| Crystal | Symmetry | Method | Orientationally averaged effective hole mass (harmonic average) [m_e] |
|---|---|---|---|
| CsNaTe | P6̄m2, hexagonal | MS-B86bl | 0.966 |